Computed values

harmonic transition-state theory on RPBE//rev-vdW-DF2 gives the reaction Ru(PhEt)(chd)* + O* → Ru(PhEt)* + cyclo[CH(O)CH2CH2CHCHCH]* on Ru(0001) precovered with 7.5 O per nm² (1.59 nm² cell, PhEt: ethylbenzene, chd: 1,3-cyclohexadiene) (remark: only an estimate, as no saddle converged; may be too fast, as any rise to the separated fragments isn't counted) a log10 k_fwd (s⁻¹ per site, unit coverages) at 200 °C of -3.8, a log10 k_fwd (s⁻¹ per site, unit coverages) at 300 °C of -0.7 and a log10 k_fwd (s⁻¹ per site, unit coverages) at 400 °C of 1.4.